monoclinic zirconia, Ca replacing Zr next to Cl replacing O, charge -2, spin 1/2, on the O site with 3 Zr at a mean 2.09 Å, about C1 symmetry, nucleus: Cl with 2 Zr at 2.44 to 2.47 Å, 3 O at 2.62 to 2.78 Å and 1 Ca at 2.66 Å, part of the defect, 2.47 Å from the atom with the most spin by HSE06 (remark: the isotropic part lacks core polarization; in a test radical the isotropic part was over 25% off the all-electron value) => a_iso(³⁵Cl) -2.32 MHz, ³⁵Cl dipolar hyperfine constant T (A∥ = a_iso + 2T) -0.38 MHz